Compound; Symmetry; Case; Functional; Remark; Activation energy for migration within the (001) plane [eV]; Upper bound on the barrier to 3D long-range migration, E_m [eV]; Highest saddle-point energy for solute jumps, relative to the most stable solute–vacancy pair [eV]
hexagonal N1 Ta1; #189; vacancy-mediated migration of Zn, occupying the Ta lattice site, associated with a missing Ta atom; DFT (r2SCAN); "not checked against measurements; activation energies built on it missed their lab check"; 3.86; 4.86; 3.86